DFT results

formula  system  functional  remark  ¹⁷O quadrupolar coupling constant C_Q [MHz]
low-density non-crystalline InGaZnO<sub>4</sub> (mass density 5.53 g/cm³)  O atom (bonded to 1 In, 1 Ga and 2 Zn; 2.97 Å from the defect) at an O vacancy (charge 0; the missing O was bonded to 3 In and 1 Zn; nearest metals In at 1.7 Å, Zn at 2.0 Å, In at 2.5 Å, In at 2.9 Å and In at 2.9 Å)  LAK on r²SCAN geometries  such values missed their lab check; a learned potential made the glass  -3.16